Simulation summary

PBEsol predicts that the (11-20) surface of ScAl2 [P6/mmm] (6.7 Å film) has an E_vac − EF of 4.26 eV.
PBEsol gives the (112̄0) face of PdTe (palladium monotelluride) [R3m] (11.0 Å thick) an E_vac − EF of 4.90 eV.
HSE06 predicts that the (110) face of WO₂ (tungsten dioxide) [Fm3̄m] (13.8 Å thick) has an E_vac − EF of 4.32 eV. When WO2 (P21/c) is measured, the work function is 4.95 eV.
PBEsol gives the (101) face of CoCuSn₄ [P4/mmm] (3.6 Å thick) an E_vac − EF of 4.27 eV.
r²SCAN gives the (110) face of Ta₄Ru₅Zn [P4/mmm] (8.9 Å thick) an E_vac − EF of 4.68 eV.
MGGAC predicts that the (101) face of Sc₅RhIn₄ [P4/mmm] (12.5 Å thick) (remark: doubtful) has an E_vac − EF of 3.59 eV.
vdW-DF-cx predicts that the (010) surface of Na6CdGe2 [C2/m] (10.4 Å film) (remark: doubtful) has an E_vac − EF of 2.58 eV.
HSE06 gives the (101) face of Ca₅Ag₄Zn [P4/mmm] (7.2 Å thick) an E_vac − EF of 3.16 eV.
HSE06 gives the (010) face of Sc₆Sb₃AsSe₂ [C2/m] (17.7 Å thick) an E_vac − EF of 3.61 eV.
HSE06 gives the (001) surface of WPt8 [I4/mmm] (3.9 Å film) an E_vac − EF of 5.58 eV.
PBEsol gives the (110) face of Ta₄W₅Mo [P4/mmm] (6.8 Å thick) an E_vac − EF of 4.82 eV.
LDA predicts that a (001) thin film of AgSnMnTe₃ (slab thickness of about 9 Å, indexed in the ordered cell, Te atoms nearest the surface replaced with S) has an E_vac − EF of 5.11 eV.